DFT results

DFT (PBEsol) predicts that Li4Sr2AsPH2 (Amm2) has a bulk modulus K of 41 GPa. vdW-DF-cx gives neutral antisite bismuth on the strontium sublattice in Sr2LuBiO6 (C2/m) (30-atom simulation cell, with respect to the elemental phases) (remark: doubtful: it includes the strain energy of another functional's geometry) an E_form of 4.55 eV.